Computed values

* N2O on Cl/Rh(111) at an Cl precoverage of 6.0 atoms/nm², 1.01 nm² cell: rev-vdW-DF2 shortest adsorbate-to-substrate N–Rh bond distance 1.99 Å, N-N bond length of the adsorbed species 1.14 Å, N-O bond length of the adsorbed species 1.19 Å
* NO adsorbed on Al/Rh-terminated RhAl(110): rev-vdW-DF2 shortest adsorbate-to-substrate N–Rh bond distance 2.03 Å, N-O bond length of the adsorbed species 1.19 Å